Computed values

According to rev-vdW-DF2, the band of the antisymmetric La-O stretch of O bonded to three La and Si (2 modes per cell) at the reacting site after the step SiMe3(NMe2) → SiMe3* + NMe2* on hexagonal-phase La₂O₃(0001), bare (supercell cross-section 1.2 nm²) (remark: not checked against measurements; the product may have lower forms; less sure, as it couples to atoms that were held) has an infrared intensity per cell for polarization perpendicular to the surface of 0.7 km/mol.
At the DFT-HSE06 level, the oxygen-silicon pair (O(As)–Si(Ga)) in ZB GaAs (charge state +1, total spin 1/2, approximate point group C1) (remark: this charge is never the stable one) shows a total net spin on arsenic atoms of 0.28 electrons, a total net spin on gallium atoms of 0.63 electrons, a total net spin on oxygen atoms of 0.07 electrons and a total net spin on silicon atoms of 0.01 electrons.
At the RPBE on r2SCAN geometries level, the cadmium interstitial (Cdᵢ) in Ta₂AlC in P6₃/mmc (remark: not checked against measurements; it pushes an atom of Al off its site) shows a solution energy of Cd relative to bulk Cd of 3.18 eV.
According to ωB97M-V/SMD//B3LYP-D4, the first transition state in the aqueous cleavage of the Si-O bond of SiF3-OAl(OH)2(H2O) (a cluster model of a silicate of Al) by H3PO4 (3 further explicit waters, etchant at 1 mol/L, associative path; at this point: Si-O forms and H transfer) has a WBI of the Si–O bond to the leaving group of 0.90, an IAO charge on the central Si atom of 2.04 e, a partial charge on the leaving oxygen from intrinsic atomic orbital analysis of -1.05 e and a Si-O Wiberg bond order (forming bond) of 0.20.
At the DD-r2SCAN level, the silver-vacancy pair (Ag(Zn)–V(Zn)) in wurtzite ZnO in P6₃mc (spin magnetic moments of 0 and 1 μB in charge states -1 and -2, respectively) shows a generalised configuration coordinate offset ΔQ between the -1 and -2 charge states of 2.30 amu^½ Å and a maximum displacement of any atom between the q = -1 and q = -2 geometries of 0.26 angstrom.
At the HSE06-D3(BJ)//r2SCAN+rVV10 level, the etch step (*Ge)GeF3 + HF(g) + HF(g) → *GeH + GeF4(g) + HF(g) (HF breaking the last Ge-Ge back bond, with a second HF as the proton's relay; once the site has reacted with 2 HF) on Ge(111):H (1 H per top Ge) (supercell cross-section 1.25 nm²) (remark: its k-points omit Γ, so the gap may be too wide) shows a calculated energy gap E_g of the thin slab with its surface states prior to the reaction of 1.85 eV, a vacuum-referenced highest occupied eigenvalue of the slab prior to the step of -5.63 eV and a lowest unoccupied level of the slab relative to the vacuum level before reaction of -3.79 eV.
According to PBE0-D3(BJ)//ωB97X-D3(BJ) (ωB97X-V for some structures), the gas-phase silylation reaction MoBr₄ + SiH₂Cl₂ → Mo(SiHCl₂)Br₃ + HBr (remark: not checked against measurements) has an activation enthalpy ΔH‡ at 298 K for the triplet pathway from isolated reactants of 109.2 kJ/mol.
According to DFT-r2SCAN, rhodium substituting for aluminum (Rh(Al)) in AuAl₂ in Fm3̄m (element-rich limits at μ_i = μ_i(pure element) or where a vacancy formation energy reaches zero, other compounds neglected) (remark: not checked against measurements) has a defect formation energy of dissolved Rh, Au-rich chemical potentials, bulk Rh reference of 0.42 eV and a defect formation energy of dissolved Rh, Al-rich chemical potentials, bulk Rh reference of 1.15 eV.
According to transition-state theory on r2SCAN+rVV10, the etch step (*N)2(*NH)Si(OH) + HF(g) + H2O(g) → (*N)2SiF(OH)···*NH2 + H2O(g) (HF adding across the Si-N back bond (to *NH), with H2O as the proton's relay) on NH₂/NH-terminated β-Si₃N₄(0001) (6.0 NH₂/nm², 6.0 NH/nm²) (supercell cross-section 1.50 nm²) (remark: this method missed its lab check on barriers; a proton is already shared or passed in the adsorbed state; the products lie above the transition state) has a common logarithm of the rate coefficient in s⁻¹ for crossing the barrier from the adsorbed state at 25 °C of -10.1, a common logarithm of the rate coefficient in s⁻¹ for crossing the barrier from the adsorbed state at 250 °C of -0.7 and a common logarithm of the rate coefficient in s⁻¹ for crossing the barrier from the adsorbed state at 600 °C of 4.3.
At the rev-vdW-DF2 level, CH₃ adsorbed on Mo(110) with a precoverage of 2.9 (CH₃)₃CN nm⁻² (cell cross-section 1.75 nm^2) (remark: this method missed its lab check on clean surfaces; the clean surface's cell may differ in width) shows an adsorption energy penalty vs. the clean surface (positive = weaker binding) of 0.13 eV.
At the ωB97M-V//ωB97X-D3(BJ) level, gaseous Ni(dmae) (name: (2-dimethylaminoethoxo)nickel) (remark: not checked against measurements) shows an adiabatic ionization energy of 6.48 eV.
According to PBEsol at r2SCAN's lattice, the carbon-lanthanum pair (C(O)–La(Hf)) in m-HfO₂ (charge 0, at a 4-fold site of O, C1 symmetry, local vibrational mode: the highest of 2, mainly a stretch of O-C) (remark: its lab check passed, but had no case like this) has a wave number within the harmonic approximation of 1028 cm-1.
At the HISS level, substitutional zinc (Zn_Al) near the interface in an amorphous Al₂O₃-on-InGaZn₄O₇ stack, both layers amorphous (within a-Al₂O₃, 0.9 Å beyond interface 2, first shell of 5 O) (remark: one site in one model; not converged with the cell's size; the same calculation in HSE06 missed its lab check) shows an E_t − E_v (0/-1), a-InGaZn₄O₇ of 1.39 eV.
According to DFT-r2SCAN, Ru in Fm3̄m (under uniaxial compression along [111], all other stress components relaxed) (remark: past the first instability in r2SCAN) has a compressive Cauchy stress at a compressive strain of 6% of 44.0 GPa, a compressive Cauchy stress at a compressive strain of 8% of 60.1 GPa, a compressive Cauchy stress at a compressive strain of 10% of 75.8 GPa, a compressive Cauchy stress at a compressive strain of 12% of 89.5 GPa, a compressive Cauchy stress at a compressive strain of 14% of 97.7 GPa and a compressive Cauchy stress at a compressive strain of 15% of 97.6 GPa.
According to rev-vdW-DF2 on r2SCAN+rVV10 geometries, the reaction Sn-O + HF → Sn-F + H-O of one molecule with one Sn-O bond in a-ZnSnO₃ (for the bond that gave the lowest TS in the search) (remark: barely checked against measurements; a learned potential made the glass; probably about 0.2 eV too low, to judge by coupled cluster on molecules; the search is unsure in glasses with a metal; the molecule may have easier ways to react; the attacked bond doesn't fully break) has an E_act with respect to the molecule's most favorable state next to the bond of 0.26 eV.
According to r2SCAN+rVV10, the band of the bend of OH bonded to Ga and Si (one mode per cell) at the reacting site after the step Ga-O-H* + HfCl4 → Ga-O-HfCl3* + HCl (earlier: GaMe3 binds at O-H and loses Me as CH4, then H2O replaces the grafted group's Me with OH, releasing CH4 (twice)) on hydroxylated α-cristobalite SiO₂(101) (single silanols, 4.9 OH/nm²) (supercell cross-section 1.6 nm²) (remark: not checked against measurements; the product may have lower forms) has an infrared intensity per cell for polarization perpendicular to the surface of 21 km/mol.
At the transition-state theory on HSE06-D3(BJ)//r2SCAN+rVV10 level, the reaction SiF4(g) → SiF3* + F* (dissociative adsorption; SiF3 goes to the Si rest atom and F to the Si adatom) at an adatom and the nearest rest atom (bare Si and bare Si) on clean Si(111)-2×2 with adatoms (1.54 nm² cell) (remark: r2SCAN+rVV10 missed its lab check on barriers) shows a log10 of the gas-surface reaction rate per available site (s⁻¹) at a reactant partial pressure of 1 Torr and 400 °C of 1.7, a log10 of the gas-surface reaction rate per available site (s⁻¹) at a reactant partial pressure of 1 Torr and 600 °C of 1.9, a log10 of the gas-surface reaction rate per available site (s⁻¹) at a reactant partial pressure of 1 Torr and 800 °C of 2.0, a log10 of the gas-surface reaction rate per available site (s⁻¹) at a reactant partial pressure of 1 Torr and 1000 °C of 2.1, a common logarithm of the rate coefficient in s⁻¹ for reaction from the adsorbed state at T = 400 °C of 9.5 and a common logarithm of the rate coefficient in s⁻¹ for reaction from the adsorbed state at T = 600 °C of 9.9.
At the LAK on r2SCAN geometries level, a Ga atom (bonded to 4 O; 3.16 Å from the defect) at an O vacancy (charge 0; the missing O was bonded to 2 Ga and 1 Zn; nearest metals Ga at 1.6 Å, Ga at 1.6 Å, Zn at 2.3 Å, Ga at 2.9 Å and Ga at 3.2 Å) in amorphous Ga-Zn oxide (Ga:Zn = 5:1) (remark: such values missed their lab check; a learned potential made the glass) shows a ⁷¹Ga quadrupolar coupling constant C_Q of -11.1 MHz.
According to transition-state theory with Eckart tunneling on ωB97M-V//ωB97X-D3(BJ), the gas-phase oxidative addition Ir(acac)(cod) + CH₃CH₂I -> Ir(C₂H₅)(acac)(cod)I (acac = acetylacetonate, cod = 1,5-cyclooctadiene) (acac: acetylacetonate, cod: 1,5-cyclooctadiene) (remark: this method missed its lab check on rates; may be far slower at low pressure; backside and radical paths weren't searched) has a log₁₀ reaction probability per collision (100 °C, high-pressure limit) of -24.5, a log₁₀ reaction probability per collision (200 °C, high-pressure limit) of -20.6, a log₁₀ reaction probability per collision (300 °C, high-pressure limit) of -18.1 and a log₁₀ reaction probability per collision (400 °C, high-pressure limit) of -16.3.
According to harmonic transition-state theory on r2SCAN+rVV10//rev-vdW-DF2, the reaction SiH3CH3* → SiH2CH3* + H* on Si-terminated Mo3Si(110) precovered with 17.0 O per nm² (1.35 nm² cell) (remark: the same calculation in rev-vdW-DF2 missed its lab check on clean surfaces' barriers; the surface itself rearranges; the layer rearranges into a lower form than its reference; it may split as it lands; the layer has a lower arrangement that the search missed; counts from the reactant's rearranged layer; the top may be too high, as its layer is in a higher form than the reactant's; the search may have missed a lower arrangement of the layer; may include a further rebuilding of the surface) has a log10(k_f/s⁻¹) at 200 °C of 1.2, a log10(k_f/s⁻¹) at 300 °C of 3.2 and a log10(k_f/s⁻¹) at 400 °C of 4.6.
At the LDA on r2SCAN+rVV10 geometries level, a slab model of the orthorhombic Pca21 HfO₂ (001) surface (free-standing, 6 cation layers) (1×2 slab, polar c axis, OH⁻ and H⁺ adsorbed on the positive and negative faces respectively (2 each), 1 Mg-for-Hf substitution and 1 O vacancy, counts per 52 Å² cell, dopants mid-slab) (remark: not checked against measurements; the doped film is only metastable; includes a lasting rearrangement of the host; includes a rearrangement of a face) shows an E_sol(Mg), rock-salt MgO consumed, monoclinic HfO₂ released of 0.577 eV per Mg.
At the r2SCAN on r2SCAN+rVV10 geometries level, the 7-cation-layer free-standing (0001) slab of hexagonal wurtzite AlN (P63mc) (p(2×2), +P face capped with 3 OH⁻ and −P face with 3 H⁺, 1 Ga on Al sites per 33 Å², dopants in the top cation layer of the −P face) (remark: not checked against measurements; sensitive to the arrangement of H) shows a doping-induced change in the vacuum level difference (positive polar surface minus negative polar surface) of -0.03 eV.
At the DFT-HSE06 level, a Si dangling bond (backed by two Si and one O) near the interface of HfSiO4 on Si(001) (0.7 Å into the Si from interface 1, the upper (001) face of Si against HfSiO4, total charge -1, reaction: Si-H + H in a bond of the channel → bare Si + H2) (remark: one path at one site in one model; the bonds that change differ from those named; the reactants have a lower arrangement; this method missed its lab check) shows an energy of the initial state relative to the neutral dangling bond alone, H2 in the gas and an electron at the conduction edge of Si of -0.42 eV.
According to DFT-r2SCAN, interstitial F in amorphous In-Ga-Zn-O with an In:Ga:Zn atomic ratio of 5:1:3 (at a site where it rests at charge -1 as a fluoride ion, with F bonded to Ga at 2.10 Å, In at 2.33 Å, Zn at 2.35 Å, In at 2.48 Å, Fermi level at the conduction band minimum, against ½F2) (remark: a learned potential made the glass; not checked against measurements; one site in one model) has an E_f (q = -1) of -3.33 eV.